## IrNiAg5 (Cm)
MACE-MPA-0 (machine-learned potential) results
elastic Debye temperature: 239.0 K